## AuCu8 (1 1 0) surface (I4/mmm), 10.9 Å film
r2SCAN+SOC results
WF: 4.49 eV

## S6Y5 (0 1 0) surface (C2/m), 5.8 Å film
LDA results
WF: 3.27 eV

## AgBaSb (1 0 0) surface (I4_1md), 9.4 Å film
GAM results
WF: 2.99 eV

## AgMg4Y (0 0 1) surface (Pmma), 7.6 Å film
HSE06 results
WF: 3.45 eV